Computed values

r²SCAN+rVV10 predicts that AgK2GeBr5 (Cmc21, no. 36) has a valence-band separation Ev1 − Ev2 of 0.08 eV. r²SCAN+rVV10 gives InRbAs (C2/m, no. 12) a valence-band separation Ev1 − Ev2 of 0.51 eV. r2SCAN meta-GGA gives Cu2CaGeS4 (I-42m, no. 121) a valence-band separation Ev1 − Ev2 of 0.23 eV. r²SCAN+rVV10 predicts that PdAs2F12 (P-1, no. 2) has a valence-band separation Ev1 − Ev2 of 0.67 eV.